Computed values

## a-InGaZnO4 model prepared by cooling at 270 K/ps, O atom (bonded to 3 Zn at 1.87 to 1.91 Å), pristine, quenched model 5
r2SCAN results
remark: such values missed their lab check; a learned potential made the glass
electric quadrupole coupling constant C_Q of the O-17 nucleus: 4.88 MHz
asymmetry parameter η of the electric field gradient tensor: 0.08